Computed values

compound	space group	system	functional	remark	result
AuNiO$_2$	P6$_3$/mmc	+3% [1$\bar{1}$00] uniaxial strain, lateral dimensions fixed	PBEsol	doubtful	elastic strain energy 6.148 meV/atom
Au5Sn	R32	+1.5% biaxial strain in the (0001) plane, other dimensions held	r2SCAN	doubtful: the k-mesh, or the interpolation on it, may be too coarse	elastic strain energy 6.822 meV/atom; average in-plane stress (tensile positive) 3.734 GPa
Pt$_3$PdSi$_2$	Amm2	+1% equibiaxial strain in (010)	MACE-MPA-0 (machine-learned potential)	-	elastic strain energy 1.446 meV/atom; average in-plane stress (tensile positive) 1.572 GPa
ordered Ge$_{0.625}$Si$_{0.375}$	Cm	-2% uniaxial deformation along [010]	GFN1-xTB (tight binding)	-	elastic strain energy 3.285 meV/atom; axial stress under uniaxial loading (tensile positive) -2.219 GPa
PbSi$_9$	I$\bar{4}$	under +1.8% shear between [110] and [001]	GFN1-xTB (tight binding)	-	elastic strain energy 1.188 meV/atom; shear stress 0.901 GPa
Co$_5$Cu$_3$	P$\bar{6}$m2	-2.4% equibiaxial strain in (0001)	PBE	doubtful	elastic strain energy 18.28 meV/atom
LiSbSe$_2$	Cm	-1.5% equibiaxial strain in (001)	LDA	-	elastic strain energy 4.584 meV/atom; average in-plane stress (tensile positive) -2.265 GPa
beta-Ti$_3$Au	-	+1.6% equibiaxial strain in (001)	PET-MAD-S 1.6 (machine-learned potential)	-	elastic strain energy 7.038 meV/atom; average in-plane stress (tensile positive) 4.182 GPa
Mn$_3$Fe$_3$GaGe	P4mm	+2.25% equibiaxial strain in (001)	MACE-MPA-0 (machine-learned potential)	-	elastic strain energy 2.668 meV/atom; average in-plane stress (tensile positive) 1.330 GPa
Hg$_6$SSe$_2$Te$_3$	P3m1	under +5.4% shear between [0001] and [1$\bar{1}$00]	r2SCAN	-	elastic strain energy 3.470 meV/atom; shear stress 0.647 GPa
Ge$_2$SnSe$_2$Te	Imm2	under +1.5% shear between [001] and [100]	PBEsol	-	elastic strain energy 0.776 meV/atom; shear stress 0.738 GPa
GeSi$_2$N$_4$	Pm	-1.2% equibiaxial strain in (100)	PET-OMAD-S (machine-learned potential)	-	elastic strain energy 4.143 meV/atom; average in-plane stress (tensile positive) -5.011 GPa
marcasite-type RuSb2	Pnnm	+1.5% biaxial strain in the (100) plane	r2SCAN	-	elastic strain energy 6.616 meV/atom; average in-plane stress (tensile positive) 3.281 GPa
InTe (indium(II) telluride)	P6$_3$/mmc	-3.6% equibiaxial strain in (0001)	PBEsol+D3(BJ)	-	elastic strain energy 19.94 meV/atom; average in-plane stress (tensile positive) -2.834 GPa
ordered Ga$_{0.5}$Al$_{1.5}$O$_3$	R$\bar{3}$	+3% [0001] uniaxial strain, lateral dimensions fixed	CHGNet 0.3.0 (machine-learned potential)	-	elastic strain energy 6.462 meV/atom; axial stress under uniaxial loading (tensile positive) 7.132 GPa
Cd4S3Se	P3m1	-1.5% biaxial strain in the (0001) plane, other dimensions held	Stillinger-Weber (force field)	-	elastic strain energy 5.372 meV/atom; average in-plane stress (tensile positive) -2.313 GPa